{"formula": "zinc oxide", "case": "vacancy–Ag complex (VZn–AgZn), charge 0, spin 1/2, about Cs symmetry, nucleus: Zn with 4 O at 1.96 to 1.98 Å, 4.39 Å from the atom with the most spin, mean of 2 alike", "xc": "HSE06", "remark": "the isotropic part lacks core polarization", "isotropic ⁶⁷Zn hyperfine coupling a [MHz]": -1.45, "axial ⁶⁷Zn hyperfine coupling b (A∥ = a + 2b) [MHz]": 0.18}
{"formula": "aluminum nitride", "case": "Zn–Ge complex (ZnAl–GeAl), charge +1, spin 1/2, about C1 symmetry, nucleus: Zn with 4 N at 1.95 to 2.22 Å, part of the defect, 2.22 Å from the atom with the most spin", "xc": "DD-PBE0 on HSE06 geometries", "remark": "the isotropic part lacks core polarization", "isotropic ⁶⁷Zn hyperfine coupling a [MHz]": -52.4, "axial ⁶⁷Zn hyperfine coupling b (A∥ = a + 2b) [MHz]": 8.80}
{"formula": "IGZO", "sg": "P2/m, monoclinic", "case": "substitutional W on the Ga site (WGa), Ga and Zn ordered in rows, charge +1, spin 1, about Cs symmetry, nucleus: Zn with 4 O at 1.95 to 2.03 Å, 3.24 Å from the atom with the most spin, mean of 2 alike", "xc": "DD-PBE0 on HSE06 geometries", "remark": "the isotropic part lacks core polarization", "isotropic ⁶⁷Zn hyperfine coupling a [MHz]": 6.82, "axial ⁶⁷Zn hyperfine coupling b (A∥ = a + 2b) [MHz]": 0.18}